DFT results

1. Mn5Ni7 [Cmmm]: MACE-MPA-0 (machine-learned potential) lowest optical phonon at the zone centre (negative if imaginary) 90.86 cm⁻¹
2. tetragonal Ba3ZnAs2O [P4/mmm]: PET-MAD-S 1.6 (machine-learned potential) volume 33.1 Å³/atom
3. monoclinic Ca4SbBr5 [C2/m], [010] axis strained uniaxially by +3%: DFT (PBEsol) volume 32.8 Å³/atom
4. hexagonal vanadium gallium boride (V2GaB) [P63/mmc]: HSE06 hybrid DFT energy of formation -0.47 eV/atom